Within HSE06, ordered Mg0.2Cd0.8S (space group R3m) ((11-20) plane strained biaxially by -3.6%, remaining dimensions unchanged) (remark: without LO-TO splitting) is found to have a highest Γ-point phonon frequency of 405 cm⁻¹.

Within PBEsol, In3Ga2AlAs6 (space group P-4m2) is found to have a Hill-averaged shear modulus GH of 32.25 GPa, an E_VRH of 82.36 GPa, an elastic modulus C11 of 110.4 GPa, an elastic modulus C12 of 27.55 GPa, an elastic modulus C13 of 46.81 GPa and an elastic modulus C33 of 90.06 GPa.